Calculated properties

Formula & Symmetry & System & Method & Remark & Result \\
\hline
SiB3 & Imma & N on Si's site, site 8i at 0.23 0.25 0.56 & r²SCAN with HSE06 band edges & further charges may be stable & zero-phonon line for hole capture in charge state -1 1.25 eV; E$_{rel}$ (h⁺ capture at q = -1) 0.18 eV; avg. phonon energy (h⁺ capture at q = -1) 65 meV; Huang–Rhys factor (lower bound) for hole capture in the -1 charge state 2.8; classical activation energy for non-radiative capture of a hole by the defect with charge -1 1.58 eV; E$_{em}$ (radiative h⁺ capture, initial charge -1) 1.07 eV \\
columbite-type ZnV$_{2}$O$_{6}$ & - & interstitial hydrogen & DD-RSH-CAM & - & (+1/0) charge transition level above the VBM 2.24 eV; (+1/0) charge transition level below the CBM 1.96 eV \\